Q: What does r2SCAN meta-GGA give for Cr1 Ge1 Mn2 (Fm-3m)?
A: The formation energy is -0.07 eV atom⁻¹.

Task: estimate the r2SCAN+U result for Ni2 O8 Pa1 Te1 (Cmmm).
Answer: formation energy -1.86 eV atom⁻¹

Q: What does r2SCAN meta-GGA give for TiRu5Ga4 (P4/mmm)?
A: The spontaneous magnetization is 0.042 T and the spin polarization P at the Fermi energy is -7 %.

Q: What does r2SCAN meta-GGA give for Ca6As3O2 (I4/mmm)?
A: The R(450 nm) is 20 %, the R(550 nm) is 16 %, the R(633 nm) is 12 % and the R(650 nm) is 11 %.

Task: estimate the r2SCAN meta-GGA result for Au1 Sr4 (Pm-3m).
Answer: avg. Im ε_inter for λ from 800 to 2500 nm 30

Task: estimate the r2SCAN meta-GGA result for B2 Tb1 (P6/mmm).
Answer: absorption cross section per particle volume (C_abs/V) for a small sphere immersed in water, 400 to 700 nm 16 μm²/μm³ and absorption cross section per particle volume (C_abs/V) for a small sphere immersed in water, 700 to 1350 nm 14 μm²/μm³

Q: What does r2SCAN+U give for Br3 F5 Pu3 (P-62m)?
A: The 2p orbital population per F atom (occupied states) is 5.5 and the DOS-weighted average of E − EF over occupied F 2p states is -7.53 eV.

Task: estimate the r2SCAN meta-GGA result for B1 O3 Tb1 (Ama2).
Answer: effective mass of electrons along the crystallographic b axis 0.41 m_e, electron mass parallel to the c-axis 0.60 m_e and electron effective mass along a 0.71 m_e

Q: What does r2SCAN+rVV10 give for C13H12ClCuN9S (Cmc2_1)?
A: The spontaneous magnetization is 0.031 T.

Q: What does r2SCAN meta-GGA give for SrSi23 (Pm-3n)?
A: The electronic DOS at the Fermi energy is 0.25 per eV per atom.

Q: What does r2SCAN+U give for Cr1 O6 V2 (C2)?
A: The net spin moment is 0.44 μ_B/atom.

Task: estimate the r2SCAN+rVV10 result for Tl2SrSe2 (R-3m).
Answer: volume 31.4 A^3/atom

Q: What does r2SCAN+rVV10 give for Eu2 La1 N1 Sn1 (P4/mmm)?
A: The magnitude of e²qQ/h at the Eu site is 743 MHz, the position of the highest-frequency peak in the europium NQR spectrum is 223 MHz, the Vzz at the Sn nucleus is -0.72 ×10²¹ V/m², the Sn quadrupolar asymmetry parameter ηQ is 0.00, the Vzz at the N nucleus is -1.24 ×10²¹ V/m² and the N quadrupolar asymmetry parameter ηQ is 0.00.

Task: estimate the r2SCAN meta-GGA result for Ca2 Ge3 Li1 (Pnnm).
Answer: elastic modulus c11 107 GPa, elastic modulus c12 25.3 GPa, elastic modulus c13 24.7 GPa, elastic modulus c22 100 GPa, elastic modulus c23 15.5 GPa and elastic modulus c33 98.3 GPa

Q: What does r2SCAN meta-GGA give for Ca2NiIr3Sn4 (P-4m2)?
A: The magnetic moment on the nickel atom is 0.36 μ_B.

Task: estimate the r2SCAN meta-GGA result for Ga3 Sc5 (P6_3/mcm).
Answer: electronic DOS at the Fermi energy 1.06 per eV per atom

Task: estimate the r2SCAN meta-GGA result for MgCrNi6 (P4/mmm).
Answer: net spin moment 0.06 μ_B/atom

Q: What does HSE06 hybrid DFT give for Fe3F8·2H2O (P-1)?
A: The calculated band gap Eg is 1.32 eV.

Task: estimate the r2SCAN meta-GGA result for Sc2MgAg3 (P4/mmm).
Answer: bare intraband plasma frequency ħω_p 5.15 eV, lowest plasmon frequency 10.92 eV, plasmonic FOM (−Re ε/Im ε) at 633 nm 0.34, total solar absorptance of an opaque surface 37 %, VLT (10 nm film) 36 % and bandwidth of hyperbolic dispersion 0.00 eV

Q: What does r2SCAN+U shifted to the HSE06 gap give for Fe1 Mg2 O6 W1 (P2_1/c)?
A: The RI (long-wavelength limit) is 2.20, the high-frequency dielectric constant is 4.85, the RI at 589 nm is 2.35, the long-wavelength refractive-index anisotropy is 0.057, the birefringence (λ = 589 nm) is 0.083 and the absorption threshold for vertical transitions at α = 1 μm⁻¹ is 2.45 eV.

Task: estimate the r2SCAN meta-GGA result for In3 Mg2 Sn1 (Fmmm).
Answer: absorption cross section per particle volume (C_abs/V) for a small sphere immersed in water, 400 to 700 nm 8.7 μm²/μm³ and absorption cross section per particle volume (C_abs/V) for a small sphere immersed in water, 700 to 1350 nm 1.4 μm²/μm³

Task: estimate the r2SCAN meta-GGA result for Hf4NbIr3 (I4/mmm).
Answer: elastic modulus c11 311 GPa, elastic modulus c12 157 GPa, elastic modulus c13 136 GPa, elastic modulus c33 334 GPa, elastic modulus c44 73.4 GPa and elastic modulus c66 64.1 GPa

Q: What does r2SCAN meta-GGA give for O5 Pa1 V1 (C2/c)?
A: The mean atoms-in-molecules (AIM) charge on Pa is 3.08 e, the mean atoms-in-molecules (AIM) charge on V is 2.30 e and the mean atoms-in-molecules (AIM) charge on O is -1.08 e.

Q: What does r2SCAN meta-GGA give for Cu1 Li2 O4 Pt1 (P2/m)?
A: The volume is 9.7 A^3/atom.